YPd5Al2 (I4/mmm) (at 20 GPa) was studied in r²SCAN, where its volume equals 14.2 Å³/atom. Within r²SCAN+D3(BJ), C3H9ClSi (P21/m) (at 1.5 GPa) (remark: doubtful) is found to have an electron band mass of 1.06 m_0. Within PBEsol, Zr6ZnBi2 (P-62m) is found to have a C33 of 153.9 GPa, a C44 of 69.03 GPa, a Voigt-Reuss-Hill Poisson ratio ν_VRH of 0.277, a vL (polycrystal) of 4.682 km/s, a transverse wave speed cT in a polycrystalline solid of 2.600 km/s and a Debye temperature from elastic constants of 307.5 K. Within r²SCAN, Ca3Zn2As4 (C2/m) is found to have a unit cell dimension a of 15.43 Å, a unit-cell parameter b of 4.169 Å, a lattice parameter c of 6.748 Å, a D_calc of 4.577 g/cm³, a mean nearest-neighbour distance of 2.683 Å and a ∠(a, c) of the conventional cell of 113.0 degrees. Within PBEsol, Si (P43212) is found to have an E_onset (α = 10 μm⁻¹) of 1.665 eV, a spectral reflectance at 589 nm of 61.38 %, a refractive index at 589 nm of 7.100, a k (589 nm) of 2.816, a refractive index at 193 nm of 0.649 and a k (193 nm) of 2.694. Experiment gives Si (diamond, Fd-3m) a refractive index of 3.4 (300 K). C4H5PO4S (P-1) was studied in HSE06+D3(BJ), where its calculated VBM–CBM gap equals 4.01 eV. Within mTASK, Ba2NiAs2 (I4/mmm) is found to have a maximum site-projected spin moment of 1.232 μ_B. Within MACE-MPA-0+D3(BJ) (machine-learned potential), Y2S2Se (C2) is found to have a G_Hill of 26.32 GPa, an isotropic Young's modulus in the Voigt–Reuss–Hill (VRH) scheme of 66.04 GPa, a max. Γ phonon freq. (computed cell) of 308.8 cm-1, an E − E(Immm ordering) of 11.12 meV/atom, a Voigt-Reuss-Hill Poisson ratio ν_VRH of 0.254 and a vL (polycrystal) of 4.442 km/s.